Computed values

## diffusion of the Si self-interstitial along the coincidence interface of tetragonal WSi2(110) with N-terminated TiN(111), 4:9 heterointerface supercell, azimuthal angle 0.2°, misfit strain of 1.2% and 0.4% accommodated in TiN
RPBE results
remark: the same calculation in r2SCAN missed its lab check; an idealized interface
migration energy along [-111]: 1.13 eV
in-plane migration barrier perpendicular to [-111]: 1.13 eV
excess migration barrier over bulk for the easiest direction: 0.73 eV
migration barrier in the easiest direction minus the bulk's, plus the segregation energy: -5.24 eV

## V2N (divanadium nitride) in P-31m, trigonal, W diffusion via vacancies, on the V sublattice, in a pair with one V vacancy
r2SCAN meta-GGA results
remark: not checked against measurements; a lower path may be missing; activation energies built on it missed their lab check
barrier to long-range 3D migration: 3.44 eV
highest saddle-point energy for solute jumps, relative to the most stable solute–vacancy pair: 3.01 eV

## TaC (tantalum(IV) carbide) in Fm-3m, cubic, Mo diffusion via vacancies, substitutional on the Ta site, paired with V_Ta
PBEsol on r²SCAN geometries results
remark: not checked against measurements; a lower path may be missing; activation energies built on it missed their lab check
barrier to long-range 3D migration: 5.28 eV
highest saddle-point energy for solute jumps, relative to the most stable solute–vacancy pair: 4.83 eV

## Ti3SiC2 (titanium carbosilicide) in P63/mmc, hexagonal, interstitial W diffusion
optB86b-vdW on r²SCAN geometries results
remark: not checked against measurements
migration barrier within the (001) plane: 0.56 eV
transition-state solution energy of W, highest saddle, vs. elemental bulk W: 3.39 eV